| Crystal | Case | Theory | Remark | Site-projected s spin magnetisation (PAW sphere) [electrons] |
|---|---|---|---|---|
| amorphous-phase InGaZnO4 | H atom (neighbours Zn at 1.78 Å (which has 4 O); nearest O at 2.42 and 2.59 Å) with the most spin in its sphere at interstitial H (charge 0; as H on metal; nearest metals Zn at 1.8 Å, Zn at 2.7 Å, Ga at 3.0 Å, Ga at 3.3 Å and Ga at 3.3 Å) | r2SCAN | a learned potential made the glass; this form is never the stable one in HSE06 | 0.291 |